Simulation summary

FrAt2 in C2/m was studied in r2SCAN+rVV10, where its DOS effective mass md* of the conduction band equals 2.1 m₀, its effective density of states in the conduction band at 300 K equals 7.4e+19 cm⁻³, its E_CB2 − E_CB1 equals 1.93 eV, its hole effective mass equals 0.20 m₀, its valence-band density-of-states effective mass equals 4.0 m₀ and its 300 K effective density of valence-band states NV equals 2e+20 cm⁻³. Ac2UNpN6 in Fm-3m was studied in DFT (r2SCAN), where its DOS effective mass md* of the conduction band equals 1.4 m₀, its effective density of states in the conduction band at 300 K equals 4.2e+19 cm⁻³, its gap to the next-higher conduction band in the same spin channel equals 0.00 eV, its opposite-spin CB edge relative to the overall CB minimum equals 0.10 eV, its hole effective mass equals 0.79 m₀ and its valence-band density-of-states effective mass equals 1.0 m₀. K5IO6 in C2/m was studied in DFT (r2SCAN), where its DOS effective mass md* of the conduction band equals 0.53 m₀, its effective density of states in the conduction band at 300 K equals 9.7e+18 cm⁻³, its E_CB2 − E_CB1 equals 3.36 eV, its hole effective mass equals 12 m₀, its valence-band density-of-states effective mass equals 19 m₀ and its 300 K effective density of valence-band states NV equals 2.1e+21 cm⁻³. DyTmH2Cl4 in P-6m2 was studied in r2SCAN+rVV10, where its DOS effective mass md* of the conduction band equals 3.6 m₀, its effective density of states in the conduction band at 300 K equals 1.7e+20 cm⁻³, its E_CB2 − E_CB1 equals 0.02 eV, its hole effective mass equals 1.9 m₀, its valence-band density-of-states effective mass equals 2.2 m₀ and its 300 K effective density of valence-band states NV equals 8.1e+19 cm⁻³. Within DFT (r2SCAN), Li2MnH5 in Pmn21 is found to have a DOS effective mass md* of the conduction band of 4.5 m₀, an effective density of states in the conduction band at 300 K of 2.4e+20 cm⁻³, a gap to the next-higher conduction band in the same spin channel of 0.00 eV, a hole effective mass of 1.3 m₀, a valence-band density-of-states effective mass of 7.6 m₀ and a 300 K effective density of valence-band states NV of 5.3e+20 cm⁻³. Within r2SCAN+rVV10, lead selenide in P63/mmc is found to have a DOS effective mass md* of the conduction band of 2.5 m₀, an effective density of states in the conduction band at 300 K of 1e+20 cm⁻³, an E_CB2 − E_CB1 of 0.00 eV, a hole effective mass of 0.27 m₀, a valence-band density-of-states effective mass of 0.74 m₀ and a 300 K effective density of valence-band states NV of 1.6e+19 cm⁻³. As measured, PbSe (Fm-3m) has a hole mass of 0.34 m_e (300 K). NaBa2TcH6 in Fm-3m was studied in DFT (r2SCAN), where its DOS effective mass md* of the conduction band equals 3.4 m₀, its effective density of states in the conduction band at 300 K equals 1.6e+20 cm⁻³, its E_CB2 − E_CB1 equals 0.40 eV, its hole effective mass equals 4.0 m₀, its valence-band density-of-states effective mass equals 8.0 m₀ and its 300 K effective density of valence-band states NV equals 5.6e+20 cm⁻³. Y2Te3 in Fddd was studied in r2SCAN+rVV10, where its DOS effective mass md* of the conduction band equals 0.94 m₀, its effective density of states in the conduction band at 300 K equals 2.3e+19 cm⁻³, its E_CB2 − E_CB1 equals 0.00 eV, its hole effective mass equals 0.50 m₀, its valence-band density-of-states effective mass equals 0.84 m₀ and its 300 K effective density of valence-band states NV equals 1.9e+19 cm⁻³. Mg2Pb in Fm-3m was studied in DFT (r2SCAN), where its DOS effective mass md* of the conduction band equals 1.3 m₀, its effective density of states in the conduction band at 300 K equals 3.7e+19 cm⁻³, its E_CB2 − E_CB1 equals 0.00 eV, its hole effective mass equals 0.23 m₀, its valence-band density-of-states effective mass equals 1.2 m₀ and its 300 K effective density of valence-band states NV equals 3.1e+19 cm⁻³. In the lab, it shows a hole mass of 0.35 m_e. Within r2SCAN+U, ZnMnSnO4 in P4122 is found to have a DOS effective mass md* of the conduction band of 0.28 m₀, an effective density of states in the conduction band at 300 K of 3.7e+18 cm⁻³, a gap to the next-higher conduction band in the same spin channel of 2.48 eV, a hole effective mass of 6.6 m₀, a valence-band density-of-states effective mass of 11 m₀ and a 300 K effective density of valence-band states NV of 8.7e+20 cm⁻³. Within r2SCAN+rVV10, C10H13NO in P21 is found to have a DOS effective mass md* of the conduction band of 6.6 m₀, an effective density of states in the conduction band at 300 K of 4.3e+20 cm⁻³, an E_CB2 − E_CB1 of 0.00 eV, a hole effective mass of 13 m₀, a valence-band density-of-states effective mass of 13 m₀ and a 300 K effective density of valence-band states NV of 1.2e+21 cm⁻³. Tl2TeI4Cl2 in C2/m was studied in r2SCAN+rVV10, where its DOS effective mass md* of the conduction band equals 0.53 m₀, its effective density of states in the conduction band at 300 K equals 9.6e+18 cm⁻³, its E_CB2 − E_CB1 equals 0.79 eV, its hole effective mass equals 1.9 m₀, its valence-band density-of-states effective mass equals 4.6 m₀ and its 300 K effective density of valence-band states NV equals 2.5e+20 cm⁻³. Within r2SCAN+rVV10, C20H19Br in Pc is found to have a DOS effective mass md* of the conduction band of 2.7 m₀, an effective density of states in the conduction band at 300 K of 1.1e+20 cm⁻³, an E_CB2 − E_CB1 of 0.04 eV, a hole effective mass of 17 m₀, a valence-band density-of-states effective mass of 13 m₀ and a 300 K effective density of valence-band states NV of 1.2e+21 cm⁻³. Ag2Cd3Cl8 in C2/m was studied in r2SCAN+rVV10, where its DOS effective mass md* of the conduction band equals 0.34 m₀, its effective density of states in the conduction band at 300 K equals 5.1e+18 cm⁻³, its E_CB2 − E_CB1 equals 1.44 eV, its hole effective mass equals 6.0 m₀, its valence-band density-of-states effective mass equals 14 m₀ and its 300 K effective density of valence-band states NV equals 1.3e+21 cm⁻³. Within DFT (r2SCAN), Ce3WN6 in Cmc21 is found to have a DOS effective mass md* of the conduction band of 25 m₀, an effective density of states in the conduction band at 300 K of 3.1e+21 cm⁻³, an E_CB2 − E_CB1 of 0.00 eV, a hole effective mass of 2.9 m₀, a valence-band density-of-states effective mass of 4.7 m₀ and a 300 K effective density of valence-band states NV of 2.6e+20 cm⁻³. CsSmCdTe3 in Cmcm was studied in r2SCAN+rVV10, where its DOS effective mass md* of the conduction band equals 0.83 m₀, its effective density of states in the conduction band at 300 K equals 1.9e+19 cm⁻³, its E_CB2 − E_CB1 equals 0.14 eV, its hole effective mass equals 0.50 m₀, its valence-band density-of-states effective mass equals 0.75 m₀ and its 300 K effective density of valence-band states NV equals 1.6e+19 cm⁻³. Within DFT (r2SCAN), Cu4GeP10 in R3m is found to have a DOS effective mass md* of the conduction band of 0.22 m₀, an effective density of states in the conduction band at 300 K of 2.6e+18 cm⁻³, an E_CB2 − E_CB1 of 0.97 eV, a hole effective mass of 0.51 m₀, a valence-band density-of-states effective mass of 0.47 m₀ and a 300 K effective density of valence-band states NV of 8e+18 cm⁻³. Within DFT (r2SCAN), SrGaF5 in I4/m is found to have a DOS effective mass md* of the conduction band of 0.55 m₀, an effective density of states in the conduction band at 300 K of 1e+19 cm⁻³, an E_CB2 − E_CB1 of 1.10 eV, a hole effective mass of 15 m₀, a valence-band density-of-states effective mass of 12 m₀ and a 300 K effective density of valence-band states NV of 1e+21 cm⁻³. La2MgTe4 in I-42d was studied in r2SCAN+rVV10, where its DOS effective mass md* of the conduction band equals 0.63 m₀, its effective density of states in the conduction band at 300 K equals 1.2e+19 cm⁻³, its E_CB2 − E_CB1 equals 0.06 eV, its hole effective mass equals 0.71 m₀, its valence-band density-of-states effective mass equals 1.6 m₀ and its 300 K effective density of valence-band states NV equals 5e+19 cm⁻³. Na2Mn3Cl8 in C2/m was studied in r2SCAN+U, where its DOS effective mass md* of the conduction band equals 6.6 m₀, its effective density of states in the conduction band at 300 K equals 4.3e+20 cm⁻³, its gap to the next-higher conduction band in the same spin channel equals 0.04 eV, its hole effective mass equals 14 m₀, its valence-band density-of-states effective mass equals 8.2 m₀ and its 300 K effective density of valence-band states NV equals 5.9e+20 cm⁻³. Within r2SCAN+rVV10, RbLa2Br6 in C2/m is found to have a DOS effective mass md* of the conduction band of 2.0 m₀, an effective density of states in the conduction band at 300 K of 7.1e+19 cm⁻³, a gap to the next-higher conduction band in the same spin channel of 0.75 eV, a hole effective mass of 1.5 m₀, a valence-band density-of-states effective mass of 3.6 m₀ and a 300 K effective density of valence-band states NV of 1.7e+20 cm⁻³. Within DFT (r2SCAN), Rb3GaO3 in C2/m is found to have a DOS effective mass md* of the conduction band of 0.39 m₀, an effective density of states in the conduction band at 300 K of 6.1e+18 cm⁻³, an E_CB2 − E_CB1 of 2.35 eV, a hole effective mass of 17 m₀, a valence-band density-of-states effective mass of 11 m₀ and a 300 K effective density of valence-band states NV of 9.7e+20 cm⁻³. Within DFT (r2SCAN), perovskite praseodymium scandate is found to have a DOS effective mass md* of the conduction band of 3.1 m₀, an effective density of states in the conduction band at 300 K of 1.4e+20 cm⁻³, an E_CB2 − E_CB1 of 0.00 eV, a hole effective mass of 2.4 m₀, a valence-band density-of-states effective mass of 6.1 m₀ and a 300 K effective density of valence-band states NV of 3.8e+20 cm⁻³. Within r2SCAN+U, Fe2O(CO3)2 in P321 is found to have a DOS effective mass md* of the conduction band of 28 m₀, an effective density of states in the conduction band at 300 K of 3.7e+21 cm⁻³, a gap to the next-higher conduction band in the same spin channel of 0.00 eV, a hole effective mass of 8.3 m₀, a valence-band density-of-states effective mass of 9.0 m₀ and a 300 K effective density of valence-band states NV of 6.8e+20 cm⁻³. Within r2SCAN+rVV10, FrYbCl3 in Pm-3m is found to have a DOS effective mass md* of the conduction band of 0.34 m₀, an effective density of states in the conduction band at 300 K of 5e+18 cm⁻³, an E_CB2 − E_CB1 of 0.38 eV, a hole effective mass of 26 m₀, a valence-band density-of-states effective mass of 34 m₀ and a 300 K effective density of valence-band states NV of 5e+21 cm⁻³. Within r2SCAN+rVV10, Rb3NpPu3S8 in R-3m is found to have a DOS effective mass md* of the conduction band of 6.2 m₀, an effective density of states in the conduction band at 300 K of 3.9e+20 cm⁻³, a gap to the next-higher conduction band in the same spin channel of 0.03 eV, an opposite-spin CB edge relative to the overall CB minimum of 0.90 eV, a hole effective mass of 2.9 m₀ and a valence-band density-of-states effective mass of 2.0 m₀. Within r2SCAN+rVV10, Ag3TaSe2S2 in Cmm2 is found to have a DOS effective mass md* of the conduction band of 0.68 m₀, an effective density of states in the conduction band at 300 K of 1.4e+19 cm⁻³, an E_CB2 − E_CB1 of 0.39 eV, a hole effective mass of 0.85 m₀, a valence-band density-of-states effective mass of 1.1 m₀ and a 300 K effective density of valence-band states NV of 2.8e+19 cm⁻³. Ba3NiOs2O9 in P-3m1 was studied in r2SCAN+U, where its DOS effective mass md* of the conduction band equals 9.0 m₀, its effective density of states in the conduction band at 300 K equals 6.8e+20 cm⁻³, its gap to the next-higher conduction band in the same spin channel equals 0.00 eV, its hole effective mass equals 3.3 m₀, its valence-band density-of-states effective mass equals 10 m₀ and its 300 K effective density of valence-band states NV equals 8.3e+20 cm⁻³. Hg2PBrCl in C2/m was studied in r2SCAN+rVV10, where its DOS effective mass md* of the conduction band equals 0.50 m₀, its effective density of states in the conduction band at 300 K equals 8.9e+18 cm⁻³, its E_CB2 − E_CB1 equals 0.86 eV, its hole effective mass equals 0.93 m₀, its valence-band density-of-states effective mass equals 2.7 m₀ and its 300 K effective density of valence-band states NV equals 1.1e+20 cm⁻³. C26H31NO4 in P1 was studied in r2SCAN+rVV10, where its DOS effective mass md* of the conduction band equals 7.4 m₀, its effective density of states in the conduction band at 300 K equals 5e+20 cm⁻³, its E_CB2 − E_CB1 equals 0.03 eV, its valence-band density-of-states effective mass equals 18 m₀, its 300 K effective density of valence-band states NV equals 1.9e+21 cm⁻³ and its energy spacing of the two uppermost valence bands equals 0.20 eV. BaW(PO4)2 in C2/m was studied in r2SCAN+U, where its DOS effective mass md* of the conduction band equals 13 m₀, its effective density of states in the conduction band at 300 K equals 1.1e+21 cm⁻³, its gap to the next-higher conduction band in the same spin channel equals 0.98 eV, its hole effective mass equals 8.8 m₀, its valence-band density-of-states effective mass equals 6.6 m₀ and its 300 K effective density of valence-band states NV equals 4.3e+20 cm⁻³. Within DFT (r2SCAN), RuSi2 in Cmce is found to have a DOS effective mass md* of the conduction band of 1.5 m₀, an effective density of states in the conduction band at 300 K of 4.7e+19 cm⁻³, an E_CB2 − E_CB1 of 0.00 eV, a hole effective mass of 0.20 m₀, a valence-band density-of-states effective mass of 0.19 m₀ and a 300 K effective density of valence-band states NV of 2.1e+18 cm⁻³.